Computed values

water-solvated [Ru(CH<sub>2</sub>N<sub>5</sub>)(CH<sub>3</sub>N<sub>5</sub>)(OH)<sub>2</sub>(H<sub>2</sub>O)<sub>2</sub>] complex, octahedral, doublet, ligand bound by 2 ring N, protonated at ring N; ligand, in any protonation state: 5-aminotetrazolate by B3LYP-D4/C-PCM with 12 explicit outer waters -> mean Ru–N_ring bond distance 2.064 Å, mean Ru–OH bond distance 1.986 Å, average Ru–OH₂ bond length 2.109 Å, number of hydrogen bonds accepted from the solute by outer-shell water molecules 4, number of H-bonds accepted by the solute from the outer waters 7